We ran RPA@PBEsol on MgTaCo2 [P4/mmm, tetragonal] (remark: doubtful: it includes the strain energy of another functional's geometry) and found that its formation energy from the elements is -0.07 eV atom⁻¹.
We ran r²SCAN on AsAlNP [P222_1, orthorhombic] and found that its formation energy from the elements is -0.11 eV atom⁻¹.